DFT results

Cs$_{2}$WO$_{2}$S$_{2}$ [C2/c, no. 15] | r2SCAN meta-GGA (remark: doubtful: two programs disagree under PBEsol) | lattice constant c: 10.23 Å
K$_{2}$ThAu$_{2}$Te$_{4}$ [C2/m, no. 12] | GGA-PBEsol | lowest optical phonon at the zone centre (negative if imaginary): 11.57 cm⁻¹